DFT results

A F interstitial defect in HfC in Fm-3m, No. 225 (F kicks out one C and occupies its site, HF and H2 partial pressures of 1 bar each, neglecting compound formation) was studied in PBEsol on rescaled r²SCAN geometries (remark: not checked against measurements), where its base-10 logarithm of the solid solubility of fluorine at 100 °C in atoms per matrix atom equals -44.6, its base-10 logarithm of the solid solubility of fluorine at 400 °C in atoms per matrix atom equals -26.2 and its base-10 logarithm of the solid solubility of fluorine at 800 °C in atoms per matrix atom equals -17.6. A F interstitial defect in VN in P-6m2, No. 187 (HF/H2 atmosphere at 1 bar per gas, in the absence of compound formation) was studied in r²SCAN+rVV10 on rescaled r²SCAN geometries (remark: not checked against measurements), where its base-10 logarithm of the solid solubility of fluorine at 100 °C in atoms per matrix atom equals -68.8, its base-10 logarithm of the solid solubility of fluorine at 400 °C in atoms per matrix atom equals -40.7 and its base-10 logarithm of the solid solubility of fluorine at 800 °C in atoms per matrix atom equals -27.6.